Calculated properties

PBE predicts that CaAlGa3O7 (space group P1) has a bulk modulus of 104 GPa.
PET-OMAD-S (machine-learned potential) gives Hf4AgZnAl2Ga4 (space group P-1) a bulk modulus of 119 GPa.